{"formula": "platinum diphosphide", "sg": "C2/c", "xc": "r2SCAN meta-GGA", "density [g cm⁻³]": 8.40, "cohesive energy [eV/atom]": 4.83, "experimental value": "PtP2 (pyrite type, Pa-3): density 9.25 g/cm³ (298 K)"}
{"formula": "La2O2Te", "sg": "I4/mmm", "xc": "r2SCAN meta-GGA", "net magnetic moment μ [μ_B/atom]": 0.0}